* Rb2SnPbAsBi (No. 8): Hartree-Fock (remark: doubtful: it includes the strain energy of another functional's geometry) energy difference ΔE with respect to the P3m1 arrangement having 0% dissimilar-atom pairs 2.232 meV per atom